bixbyite In2O3 in Ia-3, No. 206, nitrogen interstitial defect, charge +2, spin 1/2, about C1 symmetry, nucleus: In with 6 O at 2.10 to 2.27 Å, 2.85 Å from the atom with the most spin by DD-PBE0 on HSE06 geometries (remark: the isotropic part lacks core polarization) => isotropic ¹¹⁵In hyperfine coupling a 66.3 MHz, axial ¹¹⁵In hyperfine coupling b (A∥ = a + 2b) 2.70 MHz